First-principles data

r2SCAN run on Na4IrO4 [I4/m, No. 87] finished: compression modulus = 53 GPa
r2SCAN run on Ca2MnTaO6 [P21/m, No. 11] finished: compression modulus = 160 GPa
r2SCAN run on KYMnWO6 [P21, No. 4] finished: compression modulus = 110 GPa
r2SCAN run on Hf2Cu2Ga3 [I4/mmm, No. 139] finished: compression modulus = 129 GPa
r2SCAN run on BaMgP2O7 [P21/c, No. 14] finished: compression modulus = 64 GPa
r2SCAN+U run on LiNiSnO4 [Imma, No. 74] finished: compression modulus = 115 GPa
r2SCAN run on CuGa5Se8 [P-42m, No. 111] finished: compression modulus = 46 GPa
r2SCAN run on Sc2Zr3Ge4 [P41212, No. 92] finished: compression modulus = 113 GPa